r2SCAN+D4 gives the Zr<sub>3</sub>P<sub>2</sub>SeI (0001) surface [R3m, No. 160] a surface formation energy of 0.15 J/m^2.
r²SCAN predicts that CsDyMgSe<sub>3</sub> [Cmcm, No. 63] has an average volume per atom of 31.8 Å^3/atom.